Computed values

When trigonal O6PoTi2 in P-31m is calculated with hybrid DFT (HSE06), the theoretical band gap is 2.44 eV.

When rhombohedral BrTe3Zr2 in R3m is calculated with rev-vdW-DF2, the theoretical band gap is 0.00 eV.

We ran DFT (PBEsol) on orthorhombic GeOsS in Pmn21 and found that its theoretical band gap is 0.76 eV.

We ran HSE06+D3 on trigonal potassium hexafluorogermanate in P-3m1 and found that its theoretical band gap is 8.84 eV.

When monoclinic Br4La2OsY2 in C2/c is calculated with DFT (r2SCAN), the theoretical band gap is 0.56 eV.

When rhombohedral BClLi4N2 in R-3m is calculated with DFT (r2SCAN), the theoretical band gap is 2.77 eV.

We ran hybrid DFT (HSE06) on rocksalt magnesium selenide in Fm-3m and found that its theoretical band gap is 2.67 eV. As measured, MgSe (zinc blende, F-43m) has a band gap of 4.05 eV (300 K).

We ran hybrid DFT (HSE06) on orthorhombic B2F2O5Sc2 in Cmmm and found that its theoretical band gap is 6.58 eV.